Simulation summary

Task: estimate the optB88-vdW result for Sr4Pd4Sb3As (Imm2).
Answer: mixing enthalpy with respect to P63/mmc SrPdSb and P63/mmc SrPdAs 7.624 meV/atom